Computed values

Ag3LaSb2 (P-3m1), (10-10) face, d_slab = 8.0 Å / HSE06 / calculated electronic band gap: 0.00 eV
Al3Ga2AsSb4 (Cm), (010) face, d_slab = 4.3 Å / r²SCAN / calculated electronic band gap: 1.71 eV
MgMn2F6 (R-3) / PBEsol+DMFT / calculated electronic band gap: 6.88 eV
Mo4CrNb (P2/m) / HSE06 / calculated electronic band gap: 0.00 eV
Cu2MgSiS4 (I-42m), (100) face, d_slab = 13.4 Å / PBEsol / calculated electronic band gap: 1.09 eV [expt.: bulk Cu2MgSiS4 (orthorhombic, Pmn21): band gap 3.2 eV]
Sr3AlO (Pm-3m) / HSE06 / calculated electronic band gap: 0.00 eV
Ga2Sr5 (C2/c), (001) face, d_slab = 12.1 Å / LDA / calculated electronic band gap: 0.00 eV
CeYbSe3 (Cmcm), (110) face, d_slab = 15.2 Å / r²SCAN (remark: 4f levels left out) / calculated electronic band gap: 0.00 eV
NiRb3O2, (100)-cut slab, t ≈ 9 Å, outermost Rb atoms replaced with Cs / HSE06 / calculated electronic band gap: 1.08 eV
Mg3La3IrPd2 (P-62m), (10-10) surface, 6.5 Å film / vdW-DF-C09 / calculated electronic band gap: 0.00 eV
PtLa3Te2, (100)-cut slab, approximately 9 Å thick, indexed in the ordered unit cell, with Se on the outermost Te sites / MS1 / calculated electronic band gap: 0.00 eV
Fe2Co2Ge, (0001) film, about 12 Å thick (on the ordered crystal's own axes), with Ni for the outermost Fe / PBEsol / calculated electronic band gap: 0.00 eV
Ga2Co3Ge2 (C2/m) / HSE06 / calculated electronic band gap: 0.00 eV
AgBaP (P63/mmc), (11-20) face, d_slab = 8.9 Å / HSE06 / calculated electronic band gap: 1.09 eV
GaFe2Mn (Immm), (010) face, d_slab = 10.0 Å / PBEsol / calculated electronic band gap: 0.00 eV
Rh2BaSb (R-3m), (11-20) face, d_slab = 9.0 Å / HSE06 (remark: doubtful) / calculated electronic band gap: 0.37 eV
Ag2Au3 (I4/mmm), (110) face, d_slab = 4.0 Å / HSE06 / calculated electronic band gap: 0.00 eV
Cu4Mg2TiSnS2Te6 (Cm) / r²SCAN / calculated electronic band gap: 0.67 eV
NbNi2Te2Se (P21/m) / r2SCAN+rVV10 / calculated electronic band gap: 0.00 eV
AuPd2Sc3Mg3 (P-62m), (10-10) face, d_slab = 18.7 Å / HSE06 / calculated electronic band gap: 0.00 eV
Sn2SiTe3S (Cm) / HSE06 / calculated electronic band gap: 1.29 eV
Al2GaNi4Y (R-3m), (10-10) face, d_slab = 3.5 Å / r2SCAN+rVV10 / calculated electronic band gap: 0.00 eV
InTi2 (Cmcm), (001) face, d_slab = 12.0 Å / HSEsol / calculated electronic band gap: 0.00 eV
HfRb4Te4 (I-42m), (110) face, d_slab = 20.9 Å / N12 / calculated electronic band gap: 2.18 eV
SnAg6Au5 (Immm), (001) face, d_slab = 18.4 Å / r2SCAN+SOC / calculated electronic band gap: 0.00 eV
PdRuO4 (Cmmm) / mBEEF / calculated electronic band gap: 0.00 eV
Co5Fe (P-3m1), (10-10) face, d_slab = 10.2 Å / PBEsol+DMFT / calculated electronic band gap: 0.00 eV
Pb3S2Se (P21/m) / MS2 / calculated electronic band gap: 0.51 eV
GaZn8Ni6 (R-3), (10-11) face, d_slab = 11.1 Å / HSE12s / calculated electronic band gap: 0.00 eV
Ca2CdBi2 (Cmc21), (100) surface, 9.5 Å film / HSE06 / calculated electronic band gap: 0.54 eV
Zn2Ca3Sr4 (C2/m), (010) face, d_slab = 8.5 Å / HSEsol / calculated electronic band gap: 0.00 eV
ZrO2, (110)-cut slab, thickness: approx. 7 Å / HSE06 / calculated electronic band gap: 5.17 eV